DFT-r2SCAN gives NaGa(CO3)2 (R-3) a C–O nearest-neighbor distance of 1.28 angstrom, a Ga–O nearest-neighbor distance of 1.98 angstrom and a Na–O nearest-neighbor distance of 2.38 angstrom.

DFT-r2SCAN gives Ca4SnSb (P4/mmm) a Ca–Sn nearest-neighbor distance of 3.21 angstrom and a Ca–Sb nearest-neighbor distance of 3.25 angstrom.

DFT-r2SCAN predicts that triclinic PdCuLi2F6 (P1, No. 1) has a Li–F nearest-neighbor distance of 1.86 angstrom, a Cu–F nearest-neighbor distance of 1.91 angstrom and a Pd–F nearest-neighbor distance of 2.16 angstrom.

DFT-r2SCAN gives rhombohedral Pt5Pd3 (R-3m, No. 166) a minimum Pd–Pd interatomic distance of 2.77 angstrom, a Pd–Pt nearest-neighbor distance of 2.77 angstrom and a minimum Pt–Pt interatomic distance of 2.77 angstrom.